Computed values

Within PBEsol, TiRh7 in Fm-3m, No. 225 (+3% (001) biaxial strain) (remark: without LO-TO splitting) is found to have an ω_max(Γ) of 248 1/cm.